Calculated properties

DFT (PBEsol) run on MnNi6Zn in #187 finished: mean density of states in a window of roughly ±0.2 eV centred on E_F = 1.056 states/eV per atom, spin polarisation near the Fermi level = -30.65 %, maximum site-projected spin moment = 3.031 μB
DFT (LDA) run on Ba2TlNbO6 in #148 finished: average volume per atom = 14.5 Å³/atom